First-principles data

Formula & Case & Theory & Remark & Result \\
\hline
dissociation of adsorbed BH$_2$OC(CH$_3$)(CHC(CH$_3$)(O)) into adsorbed BHOC(CH$_3$)(CHC(CH$_3$)(O)) and an adsorbed H atom on the (321) surface of Mo & - & rev-vdW-DF2 & not checked against measurements & reaction energy (each species adsorbed separately) -0.59 eV \\
Si0.5Ge0.5(100)-(2×1), with one Cl on each dimer atom & etch step (*Ge)2GeCl2 → the surface without it + GeCl2(g) (GeCl2 leaving; once the site has reacted with 1 Cl2), at a site where one Ge atom starts bonded to Cl at 2.14, Cl at 2.25, Ge at 2.43, Ge at 2.53 Å, 1.22 nm² cell & RPBE//r²SCAN+rVV10 & r2SCAN+rVV10 missed its lab check on desorption; includes the strain of a crowded layer; one random arrangement of the alloy & reaction energy (to the separated products) -1.30 eV; desorption energy of the gaseous product -0.18 eV \\